DFT results

We ran HSE06 on r2SCAN+rVV10 geometries on wurtzite AlN with Y on 8.33% of the cation sites (stress-free, one quasi-random Al44Y4N48 cell) (remark: this method missed its lab check) and found that its calculated energy gap (counting any defect levels) is 5.0 eV.
When an O atom (bonded to 2 In and 1 Ga; 3.22 Å from the defect) at an O vacancy (charge +2; the missing O was bonded to 2 In and 1 Ga; nearest metals In at 2.5 Å, In at 2.6 Å, Ga at 2.6 Å, Ga at 3.2 Å and Zn at 3.2 Å) in InGaZnO$_{4}$ (amorphous, quench rate = 3 K/ps) is calculated with DFT (r2SCAN) (remark: not checked against measurements; a learned potential made the glass; without the cell's charged background, about 0.2 eV higher per unit of positive charge; with the core hole its sign may differ), the ΔE$_{B}$(O 1s, initial state) with respect to the pristine-film O average is 0.12 eV and the ΔE$_{B}$(O 1s, initial state) with respect to the same site in the defect-free cell is -0.12 eV.
When La at the Hf position in ordered Hf$_{0.5}$Zr$_{0.5}$O$_{2}$ (Pc) (polar orthorhombic phase, Hf and Zr in alternate (001) planes, charge +2, spin 3/2, about C1 symmetry, nucleus: O with 2 Zr at 2.09 to 2.34 Å, 1 Hf at 2.20 Å and 1 O at 2.25 Å, 2.78 Å from the atom with the most spin) is calculated with r2SCAN on HSE06 geometries (remark: a lower, rearranged state exists; the defect's images may have set the spin's place; in a test radical the isotropic part was over 25% off the all-electron value), the ¹⁷O isotropic hyperfine coupling constant is -25.3 MHz and the ¹⁷O anisotropic HFCC A$_{aniso}$ (A∥ = A$_{iso}$ + 2A_aniso) is -26.0 MHz.
When the reaction [C4H12NSi]* + Hf(NMe2)4 → NMe2* + [C4H12NSi]Hf(NMe2)3* (Hf(NMe2)4 = tetrakis(dimethylamido)hafnium) at a full inhibitor layer of (dimethylamino)trimethylsilane (bound by SiMe3(NMe2) → SiC4H12N* + CH3*; 0.9 per nm²) on bare amorphous Al2O3 (1.11 nm² cell) is calculated with rev-vdW-DF2//r2SCAN+rVV10 (remark: not checked against measurements; a higher saddle may lie on the way; an unconfirmed saddle; one patch of a glass that a learned potential made), the ΔE$_{TS}$ (vs. separated reactants) is 0.18 eV and the E$_{a}$ from the adsorbed state is 1.15 eV.
When a Ga atom (bonded to 5 O; 3.55 Å from the defect) at interstitial H (charge -1; as a hydroxyl; nearest metals Zn at 2.4 Å, Zn at 2.5 Å, Zn at 2.6 Å, Zn at 2.8 Å and Ga at 2.8 Å) in a-Ga-Zn-O (cation ratio Ga:Zn = 2:1) is calculated with DFT (r2SCAN) (remark: such values missed their lab check; a learned potential made the glass; metals trap two of the electrons, and in HSE06 such forms are almost never as stable as charge +1; includes a lasting rearrangement of the glass), the ⁷¹Ga quadrupolar coupling constant C_Q is -16.7 MHz and the EFG tensor asymmetry is 0.74.
We ran PBEsol on r2SCAN+rVV10 geometries on a short-circuited Rh(111)/Hf$_{0.5}$Zr$_{0.5}$O$_{2}$(111)/Rh(111) capacitor with the film in the ferroelectric Pca2_1 phase (6 cation planes thick, ordered alloy, fcc Rh strained to fit the film, abrupt single-domain model, polarization counted from cubic fluorite, polarized from bottom to top, with one O vacancy just above cation plane 5 from the bottom (by its place in the cubic fluorite), on a site that is threefold in the bulk, one per 45 Å², neutral cell) (remark: not checked against measurements; the defect is spread over several sites) and found that its ΔE$_{vac}$ (ref. O$_{2}$, 0 K, uncorrected) is 4.60 eV.
We ran transition-state theory on r2SCAN+rVV10 on the reaction B-O + H2O → B-OH + H-O of one molecule with one B-O bond in borophosphosilicate glass (Si$_{28}$B$_{6}$P$_{4}$O$_{75}$, B:P:Si = 3:2:14) (single site picked for low TS energy, d(B–O) = 1.36 Å, attacked B coordination 3 O, leaving O coordination 1 B + 1 Si, ∠B–O–Si = 160°) (remark: not checked against measurements; the glass is a bond-switching model; may be several orders of magnitude too high; no tunnelling or back reaction) and found that its log10 of the rate constant in s⁻¹ from the pre-reaction complex at 25 °C is 0.6 and its reaction rate per bond at 25 °C in equilibrium with a gas reservoir at 1 bar (log10 of the value in s⁻¹) is 0.4.
We ran DFT (r2SCAN) on w-Ga$_{0.75}$Sc$_{0.25}$N with mutually compensating cation and nitrogen vacancies (2.08% and 2.08% of the respective sublattices) (zero external stress, single Ga$_{35}$Sc$_{12}$N$_{47}$ SQS cell, concerted ferroelectric switching via layered hexagonal geometry) (remark: not checked against measurements) and found that its polarization switching barrier is 257.3 meV per formula unit and its E$_{reversed}$ − E$_{initial}$ (dopants fixed in place) is 7.9 meV per formula unit.